Simulation summary

Crystal	Space group	Case	Functional	Remark	Result
non-crystalline In–Ga–Zn oxide with [In]:[Ga]:[Zn] = 1:2:1	-	O atom (bonded to 2 In and 2 Ga; 3.52 Å from the defect) at an O vacancy holding one H (charge -1; as H on metal; the missing O was bonded to 2 In, 1 Ga and 1 Zn; nearest metals Zn at 1.9 Å, In at 2.3 Å, In at 2.3 Å, Ga at 2.5 Å and In at 3.4 Å)	LAK on r2SCAN geometries	such values missed their lab check; a learned potential made the glass; it may ionize in a larger cell; metals trap two of the electrons, and in HSE06 such forms are almost never as stable as charge +1	¹⁷O quadrupole coupling constant (C_Q) 1.98 MHz
ligand-exchange pathway from HfH3Cl + SiH4 to HfH4 + SiH3Cl in the gas phase	-	-	ωB97X-D3(BJ)	-	entropy of reaction at 298 K and 1 bar -1.2 J/(mol K); ZPE correction to ΔH_rxn -2.7 kJ/mol
clean Cu(100)	-	N atom (in N2; bonded to N, and to Cu of the surface) of reacted N2O (split into N2 (on Cu) and O (on Cu)), 0.99 nm⁻² coverage	PBEsol ΔSCF on r2SCAN+rVV10 geometries	not checked against measurements; other products may be lower	N 1s XPS BE shift (ref. N bonded to N in N2O gas, adsorbate-free surface WF added) -3.20 eV
lone strontium adatom on suspended monolayer 1H-WS2 with one W vacancy and its entire first S coordination shell of six atoms also vacant	-	-	HSE06+rVV10 on r2SCAN+rVV10 geometries	the same calculation in r2SCAN+rVV10 missed its lab check; the empty opening is metastable	depth of the deepest binding site below the free-atom energy (positive if bound) 5.51 eV; transition-state energy relative to the isolated atom, for passage through the sheet -4.64 eV; ΔE_min (ref. adatom on pristine sheet) -4.47 eV; energy difference between the penetration transition state and an adatom on the pristine sheet, positive if the transition state is higher -3.60 eV
rhombohedral Bi2Te3	-	Mg_Bi, Δμi = 0 for all elements, relative to the elemental phases	r2SCAN+rVV10 with HSE06 band edges	not checked against measurements	formation energy ΔEf with the Fermi level at the center of the bandgap -1.18 eV; equilibrium charge state for a mid-gap Fermi level -1 e
an As vacancy near the interface of pseudomorphic In0.5Ga0.5As on InP(001)	-	6.6 Å into the In0.5Ga0.5As from interface 1, at a site bonded to 2 Ga + 2 In	HISS	one site in one model; shallow levels aren't counted	thermodynamically stable charge state for all Fermi levels in the In0.5Ga0.5As gap 1 e
bare bixbyite In2O3(111)	-	C atom (bonded to O and 2 C) of intact adsorbed hexafluoroacetylacetone (enol), coverage 0.56 per nm²	r2SCAN on r2SCAN+rVV10 geometries	-	net Bader charge of the carbon atom in the ground state 0.56 e; Bader charge of C with the core hole (hole charge included) -0.48 e; core-hole-induced increase in the adsorbate's Bader electron count (overestimates CT) 0.24
an In vacancy near the interface of Al2O3 on cation-terminated In0.5Ga0.5As(001)	-	6.4 Å into the In0.5Ga0.5As from interface 2, the lower cation-terminated (001) face of In0.5Ga0.5As against Al2O3, at a site bonded to 4 As	DFT (r2SCAN)	one site in one model; a metastable level in HSE06; the same calculation in HSE06 missed its lab check	thermodynamic charge transition level ε(-1/-2) referenced to the In0.5Ga0.5As valence band maximum 0.15 eV
Ga-Zn-O in the amorphous phase (Ga:Zn at. ratio 5:1)	-	Ga atom (with a share of the trapped electrons; neighbours O at 1.89, 1.94 and 1.95 Å; nearest metal Ga at 2.49 Å; 2.39 Å from the defect) at interstitial H (charge -1; as a hydroxyl; nearest metals Ga at 2.4 Å, Ga at 2.5 Å, Ga at 2.6 Å, Ga at 2.6 Å and Ga at 2.9 Å)	HSE06 ΔSCF on r2SCAN geometries	not checked against measurements; a learned potential made the glass; metals trap two of the electrons; includes a lasting rearrangement of the glass; without the cell's charged background, about 0.2 eV higher per unit of positive charge	XPS chemical shift ΔEb of the Ga 2p level relative to its mean in the defect-free film -0.16 eV
reaction Ni(iPr-amd)2(g) + 2 SiH4(g) → NiSi2(s) + 2 CH3CH(CH3)NCHCH3(g) + 2 CH3CN(g) + C2H4(g) + 5 H2(g)	-	iPr-amd: N,N'-diisopropylacetamidinate	r2SCAN+rVV10//rev-vdW-DF2	this method missed its lab check, putting depositions too far uphill	electronic energy of reaction 2.26 eV; Gibbs reaction energy at 200 °C, all gases at 1 bar each -3.40 eV; Gibbs reaction energy at 300 °C, all gases at 1 bar each -4.42 eV; Gibbs reaction energy at 400 °C, all gases at 1 bar each -5.45 eV
β-Ga2O3	-	Pt_Ga, charge 0, spin 1/2, on the Ga site with 6 O at a mean 2.00 Å, about C1 symmetry, nucleus: Pt with 6 O at 2.01 to 2.29 Å, part of the defect and with the most spin	r2SCAN on HSE06 geometries	-	net spin within the atom's Voronoi cell 0.615 electrons
ScAl	Pm-3m, cubic	suspended (110)-oriented film, 0.72 nm in thickness,, 3-layer slab	DFT (r2SCAN)	-	density of states at the Fermi level 0.931 states/(eV atom)